Computed values

Calculations on Cs2KAlO3 (space group C2/m) with DFT (r2SCAN) yield a theoretical band gap E_g of 3.60 eV.

With our DFT code (PBEsol), we obtain for monoclinic-phase HfO2 after insertion of 2 titanium and 2 hydrogen atoms and removal of 2 Hf (structure no. 677453) an E − E_initial of -1.23 eV.

With r2SCAN+rVV10, we obtain for Zr3SnB (space group Pm-3m) a ΔE_f of -0.56 eV per atom.

Calculations on trigonal InSnF3 (space group P-3, no. 147) with DFT (r2SCAN) yield a largest principal effective mass of holes of 5.46 m0, a vertical energy spacing from the valence band edge to the next band below of 0.18 eV, a minimum CB to CB+1 separation ΔE_min around the CBM of 0.41 eV, a smallest separation ΔE_min to the next band for near-edge hole states of 0.02 eV, an energy of the lowest opposite-spin conduction state above the conduction band minimum of 0.00 eV and an absolute VBM offset between spin channels of 0.00 eV.

With VASP (PBEsol with hybrid band edges), we obtain for Si:B ([B] = 10^15 cm⁻³) grown at 850 °C (remark: an upper limit) a common logarithm of the compensating charge per cubic centimetre of 12.

Calculations on ThZrIr2Sb2 (space group R3m) with r2SCAN+D4 yield a mean atomic volume of 23.2 Å3/atom.

With DFT (r2SCAN), we obtain for Hf2Ge (space group I4/mcm) a ΔE_f of -0.72 eV per atom.

Calculations on rhombohedral lanthanum gallate (space group R-3c, no. 167) (no spin) with DFT (r2SCAN) yield a ΔE_f of -2.96 eV per atom.

With r2SCAN+rVV10, we obtain for tetragonal NbRuBi (space group I4mm, no. 107) a mean atomic volume of 21.4 Å3/atom.

Calculations on In2O3: In2O3 with 1 N and 2 H added, in charge state −1, structure 8e8e2e with DFT (r2SCAN) yield an E − E_initial of -3.09 eV.

With DFT (r2SCAN), we obtain for tetragonal CeFe2Si2 (space group I4/mmm, no. 139) a total magnetic moment per atom of 1.19 μB/atom.

With DFT (r2SCAN), we obtain for ZrNb (space group Pm-3m) a ΔE_f of 0.16 eV per atom.